Crystal & Space group & System & Theory & c33 [GPa] & c44 [GPa] & Strain energy per atom [meV atom⁻¹] & Mean in-plane stress (negative in compression) [GPa] & ν_VRH & Longitudinal sound velocity vl (polycrystalline) [km/s] \\
\hline
Zn2SSe & P-4m2 & -1% biaxial strain in the (001) plane & PBEsol & 104.2 & 42.86 & 1.436 & -0.942 & 0.317 & 4.883 \\